First-principles data

r2SCAN+rVV10 run on C12H22N2O2S2 (space group P-1) finished: highest phonon frequency ω_max = 3147 cm⁻¹, mean vibrational frequency = 1244 cm⁻¹, Debye temperature from the mean phonon frequency = 2386 K, maximum phonon gap = 1320 cm⁻¹, vibrational zero-point energy = 231.3 meV per atom, specific heat c_v at 298 K = 1.15 J/(g K)
DFT (r2SCAN) run on CuZn2AlSe4 (space group I-42m) finished: highest phonon frequency ω_max = 371 cm⁻¹, highest zone-centre LO frequency = 371 cm⁻¹, mean vibrational frequency = 171 cm⁻¹, Debye temperature from the mean phonon frequency = 327 K, maximum phonon gap = 103 cm⁻¹, vibrational zero-point energy = 31.7 meV per atom
DFT (r2SCAN) run on ScIr3B4 (space group P6_3/m) finished: highest phonon frequency ω_max = 1012 cm⁻¹, mean vibrational frequency = 348 cm⁻¹, Debye temperature from the mean phonon frequency = 667 K, maximum phonon gap = 0 cm⁻¹, vibrational zero-point energy = 64.7 meV per atom, specific heat c_v at 298 K = 0.231 J/(g K)
DFT (r2SCAN) run on Y6PtO12 (space group R-3) (remark: may be too low, without LO-TO splitting) finished: highest phonon frequency ω_max = 661 cm⁻¹
DFT (r2SCAN) run on Cs2KMn(CN)6 (space group P21/c) finished: highest phonon frequency ω_max = 2174 cm⁻¹, mean vibrational frequency = 467 cm⁻¹, Debye temperature from the mean phonon frequency = 896 K, maximum phonon gap = 1588 cm⁻¹, vibrational zero-point energy = 86.8 meV per atom, specific heat c_v at 298 K = 0.592 J/(g K)
DFT (r2SCAN) run on Rb4PbO4 (space group P-1) finished: highest phonon frequency ω_max = 565 cm⁻¹, highest zone-centre LO frequency = 565 cm⁻¹, mean vibrational frequency = 182 cm⁻¹, Debye temperature from the mean phonon frequency = 349 K, maximum phonon gap = 187 cm⁻¹, vibrational zero-point energy = 33.9 meV per atom
DFT (r2SCAN) run on Cu2ZnHfS4 (space group I-42m) finished: highest phonon frequency ω_max = 379 cm⁻¹, highest zone-centre LO frequency = 377 cm⁻¹, mean vibrational frequency = 196 cm⁻¹, Debye temperature from the mean phonon frequency = 376 K, maximum phonon gap = 86 cm⁻¹, vibrational zero-point energy = 36.4 meV per atom
r2SCAN+U run on AgZnNiF6 (space group C2/c) finished: highest phonon frequency ω_max = 492 cm⁻¹, highest zone-centre LO frequency = 492 cm⁻¹, mean vibrational frequency = 253 cm⁻¹, Debye temperature from the mean phonon frequency = 486 K, maximum phonon gap = 0 cm⁻¹, vibrational zero-point energy = 47.1 meV per atom